Computed values

We ran DFT (r2SCAN) on the (001) face of B19 WIr and found that its work function Φ is 5.11 eV.
We ran r2SCAN+rVV10 on the (100) face of Sb3Se2 (C2/m) and found that its work function Φ is 4.68 eV.
We ran DFT (r2SCAN) on the (131) face of LaNi4Pt (Cmmm) and found that its work function Φ is 3.92 eV.
We ran DFT (r2SCAN) on the (210) face of V8Ni (I4/mmm) (spin polarisation off) and found that its work function Φ is 4.07 eV.
When the (10-10) face of LaIrSn (P-62m) is calculated with DFT (r2SCAN), the work function Φ is 2.75 eV.
We ran DFT (r2SCAN) on the (203) face of In2VO5 (Pnma) and found that its work function Φ is 4.82 eV.
When the (101) face of Tb2Co3Ge5 (Ibam) is calculated with DFT (r2SCAN), the work function Φ is 4.12 eV.
We ran DFT (r2SCAN) on the (10-1) surface of Zr2Te3 (C2/m) and found that its work function Φ is 4.13 eV.
We ran r2SCAN+rVV10 on the (310) face of Y5CdTe4 (I4/m) and found that its work function Φ is 3.35 eV.
We ran DFT (r2SCAN) on the (110) face of La2InO (Cmcm) and found that its work function Φ is 2.51 eV.
When the (100) face of BaCuSn2 (Cmcm) is calculated with DFT (LDA), the work function Φ is 3.53 eV.
We ran DFT (r2SCAN) on the (151) surface of Y3Co2Ge7 (Cmmm) (no spin) and found that its work function Φ is 4.02 eV.